DFT results

MgLaCu$_{2}$Al in I$\bar{4}$m2 was studied in HSE06, where its near-Fermi-level density of states (DOS, window half-width ≈ 0.4 eV) equals 0.629 states/eV per atom. FeCu$_{4}$S$_{4}$ in I$\bar{4}$2m was studied in PBEsol, where its near-Fermi-level density of states (DOS, window half-width ≈ 0.4 eV) equals 0.404 states/eV per atom, its spin polarization P close to the Fermi level equals 39.97 % and its largest on-site spin moment equals 2.899 μ_B. Within r2SCAN, In$_\text{Ge}$ in tetragonal molybdenum digermanide (substituted fraction x = 1/18) is found to have a near-Fermi-level density of states (DOS, window half-width ≈ 0.4 eV) of 0.258 states/eV per atom. Within mBEEF, Bi substituting for Al (next to 5 Al and 6 Cu) in eta2-AlCu in C2/m (1 in 15) is found to have a near-Fermi-level density of states (DOS, window half-width ≈ 0.4 eV) of 0.241 states/eV per atom. Neutral V$_\text{Ta}$ (next to 7 Ta and 7 W) in Ta$_{7}$W$_{5}$ in Cmmm (periodic cell with 24 atoms) was studied in mBEEF, where its near-Fermi-level density of states (DOS, window half-width ≈ 0.4 eV) equals 0.857 states/eV per atom. Neutral H$_\text{i}$ in La$_{4}$AsTe$_{7}$ in P$\bar{4}$m2 (periodic cell with 24 atoms) was studied in r2SCAN, where its near-Fermi-level density of states (DOS, window half-width ≈ 0.4 eV) equals 0.232 states/eV per atom. Within PBEsol, a neutral As-on-Ga antisite (site 2 of 3) in In3Ga3N4As2 in P3m1 (36-atom cell) is found to have a near-Fermi-level density of states (DOS, window half-width ≈ 0.4 eV) of 0.203 states/eV per atom. Within LDA, Ag$_{4}$CuAuN$_{2}$Te$_{8}$ in P$\bar{4}$ is found to have a near-Fermi-level density of states (DOS, window half-width ≈ 0.4 eV) of 0.470 states/eV per atom. Ge substituting for Sb in Sc4BiSb2 in I-42d (1 in 8) was studied in r2SCAN, where its near-Fermi-level density of states (DOS, window half-width ≈ 0.4 eV) equals 0.932 states/eV per atom. Within HSE06, neutral V$_\text{Pt}$ (site 4 of 5) in RuPt$_{12}$Pd$_{3}$ in P4/mmm (periodic cell with 32 atoms) is found to have a near-Fermi-level density of states (DOS, window half-width ≈ 0.4 eV) of 1.017 states/eV per atom. Within r²SCAN-L, Ca$_{3}$Sc$_{3}$ZnS$_{8}$ in R$\bar{3}$m is found to have a near-Fermi-level density of states (DOS, window half-width ≈ 0.4 eV) of 0.261 states/eV per atom. Neutral V$_\text{Mg}$ (next to 9 Mg and 3 Ni) in Mg$_{5}$Ni in P$\bar{6}$2m (periodic cell with 36 atoms) was studied in SCAN, where its near-Fermi-level density of states (DOS, window half-width ≈ 0.4 eV) equals 0.463 states/eV per atom. Neutral W$_\text{V}$ (site 2 of 3) in V$_{5}$W$_{11}$ in P4/mmm (periodic cell with 32 atoms) was studied in PBEsol, where its near-Fermi-level density of states (DOS, window half-width ≈ 0.4 eV) equals 0.466 states/eV per atom. Neutral V$_\text{Fe}$ in Fe$_{2}$Ni$_{7}$ in P$\bar{6}$2m (periodic cell with 27 atoms) was studied in PBEsol, where its near-Fermi-level density of states (DOS, window half-width ≈ 0.4 eV) equals 1.143 states/eV per atom, its spin polarization P close to the Fermi level equals -53.58 %, its total magnetization of the cell equals 26.65 μ_B and its largest on-site spin moment equals 2.922 μ_B. Fe$_\text{Cr}$ in CrPd$_{3}$Au$_{2}$ in P2/m (substituted fraction x = 1/4) was studied in r2SCAN, where its near-Fermi-level density of states (DOS, window half-width ≈ 0.4 eV) equals 0.744 states/eV per atom, its spin polarization P close to the Fermi level equals -24.35 %, its total magnetization of the cell equals 0.445 μ_B and its largest on-site spin moment equals 3.607 μ_B. Within LDA, neutral V$_\text{Pb}$ in La$_{5}$Pb$_{3}$Sb in P6$_{3}$/mcm (periodic cell with 36 atoms) is found to have a near-Fermi-level density of states (DOS, window half-width ≈ 0.4 eV) of 0.892 states/eV per atom. Within PBEsol, TaTiMoPt in I4/mmm is found to have a near-Fermi-level density of states (DOS, window half-width ≈ 0.4 eV) of 0.717 states/eV per atom, a Voigt–Reuss–Hill shear modulus of 79.78 GPa, a VRH-averaged elastic modulus E of 214.3 GPa, an ω$_{max}$(Γ) of the simulation cell of 290.5 cm^-1, a ΔH$_{mix}$ relative to Ti$_{2}$MoPt (P4/mmm) and Ta$_{2}$MoPt (P4/mmm) of -19.72 meV/atom and a Hill-averaged Poisson ratio of 0.344. Within vdW-DF3-opt2, V$_{3}$Se$_{2}$ in I4/mmm is found to have a near-Fermi-level density of states (DOS, window half-width ≈ 0.4 eV) of 0.763 states/eV per atom. TaWO$_{4}$ in Pmn2$_{1}$ was studied in r2SCAN, where its near-Fermi-level density of states (DOS, window half-width ≈ 0.4 eV) equals 0.323 states/eV per atom. O$_\text{N}$ (next to 3 Hf and 3 Zr) in ordered Hf$_{0.375}$Zr$_{0.5}$Ti$_{0.125}$N in R$\bar{3}$m (substituted fraction x = 1/16) was studied in PBEsol, where its near-Fermi-level density of states (DOS, window half-width ≈ 0.4 eV) equals 0.341 states/eV per atom. Within r²SCAN+rVV10, Cr substituting for Cu in PtCu3 in Pm-3m (1 in 24) is found to have a near-Fermi-level density of states (DOS, window half-width ≈ 0.4 eV) of 0.433 states/eV per atom, a spin polarization P close to the Fermi level of 14.29 %, a total magnetization of the cell of 3.579 μ_B and a largest on-site spin moment of 3.274 μ_B. orthorhombic lanthanum cuprate was studied in HSE06, where its near-Fermi-level density of states (DOS, window half-width ≈ 0.4 eV) equals 0.106 states/eV per atom. Li$_\text{Cu}$ in Sc$_{3}$Cu$_{4}$Ge$_{4}$ in Immm (25% Li doping) was studied in r2SCAN, where its near-Fermi-level density of states (DOS, window half-width ≈ 0.4 eV) equals 0.239 states/eV per atom. Neutral V$_\text{Sn}$ (next to 8 In and 4 Sn) in In$_{4}$Sn$_{5}$ in I4/mmm (periodic cell with 27 atoms) was studied in r²SCAN+rVV10, where its near-Fermi-level density of states (DOS, window half-width ≈ 0.4 eV) equals 0.457 states/eV per atom.